DFT results

HSE06 gives O on C's site next to a vacancy of C in 3C-SiC (space group F-43m) (in its lowest form at each charge) (remark: not checked against measurements) a lowest of the three principal elastic dipole components, charge +2, Fermi level pinned to the VBM (positive = lattice dilation) of -21.1 eV, an intermediate principal value of the elastic dipole tensor (positive = expansive) for charge state +2, Fermi level at the VBM of -8.0 eV and a maximum eigenvalue of the elastic dipole tensor Pij for q = +2 and EF = E_VBM (positive = expansive) of 20.4 eV.
DD-r2SCAN predicts that Au substituting for Hf (AuHf) in monoclinic HfO2 (space group P2_1/c) (ground-state configuration in each charge state) (remark: not checked against measurements) has a lowest of the three principal elastic dipole components, charge +1, Fermi level pinned to the VBM (positive = lattice dilation) of -10.3 eV, an intermediate principal value of the elastic dipole tensor (positive = expansive) for charge state +1, Fermi level at the VBM of 0.3 eV and a maximum eigenvalue of the elastic dipole tensor Pij for q = +1 and EF = E_VBM (positive = expansive) of 7.9 eV.
HSE06 gives a H interstitial (H_i) in Si (in the lowest-lying minimum on its diffusion path) (remark: the same calculation in r2SCAN missed its lab check) a lowest of the three principal elastic dipole components, charge +1, Fermi level pinned to the VBM (positive = lattice dilation) of 4.2 eV, an intermediate principal value of the elastic dipole tensor (positive = expansive) for charge state +1, Fermi level at the VBM of 4.2 eV and a maximum eigenvalue of the elastic dipole tensor Pij for q = +1 and EF = E_VBM (positive = expansive) of 8.7 eV.
HSE06 predicts that the H–N complex (H_i–N_i) in AlN (ground-state configuration in each charge state) (remark: not checked against measurements) has a lowest of the three principal elastic dipole components, charge -2, Fermi level pinned to the VBM (positive = lattice dilation) of 4.4 eV, an intermediate principal value of the elastic dipole tensor (positive = expansive) for charge state -2, Fermi level at the VBM of 24.9 eV and a maximum eigenvalue of the elastic dipole tensor Pij for q = -2 and EF = E_VBM (positive = expansive) of 25.2 eV.